Simulation summary

We ran BLYP on tetragonal Ge₆Si₃C (I4̄m2) (remark: doubtful: it includes the strain energy of another functional's geometry) and found that its E_form is 0.32 eV/atom.

When orthorhombic Ti₃InO (Cmcm) is calculated with GGA-PBEsol, the calculated band gap is 0.00 eV.

We ran SevenNet-l3i5 (machine-learned potential) on Ru4Ir5 (I4/mmm) and found that its volume is 14.2 Å³/atom.

When tetragonal FeRh₃Al₂ (P4/mmm) (-0.8% biaxial strain parallel to (001)) is calculated with GGA-PBEsol, the calculated band gap is 0.00 eV.

When TiSiC2 (P63mc) is calculated with GGA-PBEsol, the effective mass of electrons is 0.65 m0.

When trigonal Mg₂GeS₄ (P3̄m1) is calculated with HSE (remark: doubtful: it includes the strain energy of another functional's geometry), the E_form is -1.06 eV/atom.

When monoclinic MgCuGaTe₃ (Cm) is calculated with GGA-PBEsol, the volume is 28.9 Å³/atom.

When monoclinic Ca₂LaInCu₂Se₆ (Pm) is calculated with GGA-PBEsol, the effective mass of electrons is 0.23 m0.